First-principles data

Calculations on the reaction IrCp(CO)2* + O* → IrCp(CO)* + CO2* on Ir(111) with harmonic transition-state theory on rev-vdW-DF2 (remark: this method missed its lab check on barriers; a lower minimum than the products' lies just after the saddle; only an estimate, as no saddle converged) yield a log10 of the reverse reaction rate per site in s⁻¹ at unit coverages and 300 °C of 7.4.

With r2SCAN+rVV10, we obtain for Ir single atom on freestanding graphene with a V<sub>6</sub> hole (one C6 ring removed) edged by 6 substitutional N atoms (where it lands, in a periodic sheet of 66 atoms) a work function of the atom-bearing side of 4.11 eV.